First-principles data

HSE06 run on RuV₄W (Cmmm) finished: density of states within about 0.2 eV of the Fermi level = 0.383 states/eV per atom, shear modulus (Hill average) = 115.9 GPa, Young's modulus (Hill average) = 302.4 GPa, Poisson's ratio (Hill average) = 0.305, longitudinal speed of sound in a polycrystal = 6.395 km/s, transverse speed of sound in a polycrystal = 3.388 km/s